Computed values

We ran PBEsol on HSE06 geometries on the (C<sub>N</sub> + Ge<sub>Al</sub>) complex in wurtzite aluminum nitride (charge +1, spin 1/2, about Cs symmetry, nucleus: Al with 3 N at 1.87 to 1.91 Å and 1 C at 1.97 Å, 1.97 Å from the atom with the most spin, mean of 2 alike) and found that its aluminum-27 nuclear quadrupole coupling eQV_zz/h is 4.02 MHz and its spin density integrated over the atom's Voronoi cell is 0.012 electrons. When the (F<sub>O</sub> + Zr<sub>Al</sub>) complex in alpha-alumina (charge +1, spin 1/2, about C1 symmetry, nucleus: Al with 6 O at 1.83 to 1.98 Å, 3.56 Å from the atom with the most spin) is calculated with PBEsol on HSE06 geometries, the aluminum-27 nuclear quadrupole coupling eQV_zz/h is -3.03 MHz and the spin density integrated over the atom's Voronoi cell is 0.004 electrons.